DFT results

Crystal, Symmetry, Functional, Computed Eg [eV]
RbAuI2Br, C2/m, HSE06, 0.68